Q: What does LDA give for ordered NaTa₀.₅Nb₀.₅O₃ (#146) (remark: doubtful)?
A: The hole eff. mass (directional harmonic avg.) is 4.382 m₀.

Q: What does PBE give for ordered PbHf₀.₂₅Zr₀.₇₅S₃ (#6)?
A: The hole eff. mass (directional harmonic avg.) is 0.548 m₀.

Task: estimate the PBE+D3(BJ) result for a two-dimensional crystal of BrNZr (#59) (2 layers).
Answer: hole eff. mass (directional harmonic avg.) 0.496 m₀

Q: What does LDA give for a two-dimensional crystal of InS (#12) (2 layers)?
A: The hole eff. mass (directional harmonic avg.) is 1.195 m₀.

Task: estimate the PBEsol result for SnSi2O6 (C222) (remark: doubtful).
Answer: hole eff. mass (directional harmonic avg.) 1.918 m₀

Task: estimate the PBE result for Al6SbAs5 (P31m).
Answer: hole eff. mass (directional harmonic avg.) 0.274 m₀

Q: What does LDA give for Li4Br3Cl (Pm-3m)?
A: The hole eff. mass (directional harmonic avg.) is 0.993 m₀, the shear modulus (VRH average) is 22.73 GPa, the isotropic Young's modulus in the Voigt–Reuss–Hill (VRH) scheme is 56.00 GPa, the E_mix (ref. LiCl and LiBr, both Fm3̄m) is 11.77 meV per atom, the Poisson's ratio (Hill) is 0.232 and the polycrystalline longitudinal sound velocity is 4.321 km/s.

Q: What does PBE+D3(BJ) give for WMoS3Se (Pm)?
A: The hole eff. mass (directional harmonic avg.) is 0.735 m₀.

Q: What does PBEsol give for Li4Al3GaO8 (C2) (remark: doubtful)?
A: The hole eff. mass (directional harmonic avg.) is 2.342 m₀.

Task: estimate the PBE result for ordered Cd₀.₂₅Zn₀.₇₅O (#6).
Answer: hole eff. mass (directional harmonic avg.) 0.267 m₀

Q: What does PBE+D3(BJ) give for SSeW (#156)?
A: The hole eff. mass (directional harmonic avg.) is 0.921 m₀.

Q: What does PBE+D3(BJ) give for As₂Se₃ (#14)?
A: The hole eff. mass (directional harmonic avg.) is 0.494 m₀.

Q: What does r2SCAN+rVV10 give for SnGeSeTe (R3m) (remark: doubtful)?
A: The hole eff. mass (directional harmonic avg.) is 0.186 m₀.

Q: What does PBEsol give for Br₅CdClCs₂Pb (#47)?
A: The hole eff. mass (directional harmonic avg.) is 0.181 m₀.

Q: What does PBEsol give for In₂Te₅ (#87)?
A: The hole eff. mass (directional harmonic avg.) is 0.295 m₀, the shear modulus (VRH average) is 15.21 GPa, the isotropic Young's modulus in the Voigt–Reuss–Hill (VRH) scheme is 36.28 GPa, the elastic stiffness c11 is 42.22 GPa, the elastic stiffness c12 is 3.57 GPa and the elastic stiffness c13 is 8.47 GPa.

Task: estimate the r2SCAN+D3(BJ)-ATM result for Mg2GeSiN4 (P21).
Answer: hole eff. mass (directional harmonic avg.) 1.614 m₀

Task: estimate the PBE result for AlAsIn₂P₂ (#8).
Answer: hole eff. mass (directional harmonic avg.) 0.144 m₀ and E_mix (ref. In₃P₂As and Al₃P₂As, both Cm) 15.90 meV per atom

Q: What does rev-vdW-DF2 give for a two-dimensional crystal of ordered MoS₁.₅Se₀.₅ (#11) (2 layers)?
A: The hole eff. mass (directional harmonic avg.) is 1.462 m₀.

Q: What does PBE give for Au₃LiRb₂ (#164)?
A: The hole eff. mass (directional harmonic avg.) is 0.615 m₀, the shear modulus (VRH average) is 7.99 GPa, the isotropic Young's modulus in the Voigt–Reuss–Hill (VRH) scheme is 20.61 GPa, the max. Γ phonon freq. (computed cell) is 307.7 cm⁻¹, the Poisson's ratio (Hill) is 0.291 and the polycrystalline longitudinal sound velocity is 2.073 km/s.

Q: What does PBE+D3(BJ) give for CdI2-type I₂Mg?
A: The hole eff. mass (directional harmonic avg.) is 0.680 m₀.

Task: estimate the PBE+D3 result for ordered BiSbSe₁.₅Te₁.₂₅S₀.₂₅ (#6).
Answer: hole eff. mass (directional harmonic avg.) 0.168 m₀

Q: What does PBE+D3(BJ) give for ordered BiSbSe₁.₅Te₁.₅ (#6) (remark: doubtful: the gap is so narrow that the bands may be inverted)?
A: The hole eff. mass (directional harmonic avg.) is 0.121 m₀.

Q: What does PBEsol give for Ga₃In₂N₆Sc (#8)?
A: The hole eff. mass (directional harmonic avg.) is 0.421 m₀.

Task: estimate the PBEsol result for ordered Al₀.₅Ga₀.₅Sb₀.₂₅As₀.₇₅ (#35).
Answer: hole eff. mass (directional harmonic avg.) 0.113 m₀, shear modulus (VRH average) 37.57 GPa, isotropic Young's modulus in the Voigt–Reuss–Hill (VRH) scheme 94.61 GPa, max. Γ phonon freq. (computed cell) 356.9 cm⁻¹, E_mix (ref. Al₄SbAs₃ and Ga₄SbAs₃, both P4̄3m) 3.990 meV per atom and Poisson's ratio (Hill) 0.259